Na$_2$MoO$_3$S (No. 11) was studied in r2SCAN+rVV10, where its ΔE$_f$ equals -1.90 eV atom⁻¹.